First-principles data

According to DFT (PBE), BiO₆RuSc₂ [R3, #146] (remark: doubtful: it includes the strain energy of another functional's geometry) has a formation energy of -2.19 eV per atom.
At the DFT-LDA level, Mg₄O₈SnZr [P2/m, #10] (remark: doubtful: it includes the strain energy of another functional's geometry) shows a formation energy of -2.93 eV per atom.